Simulation summary

| formula | space group | functional | formation energy per atom [eV/atom] |
|---|---|---|---|
| ullmannite-type BiIrTe | - | r2SCAN+D4 | -0.30 |
| Cs<sub>2</sub>Au<sub>2</sub>Se<sub>3</sub> | C2/c | r2SCAN+rVV10 | -0.77 |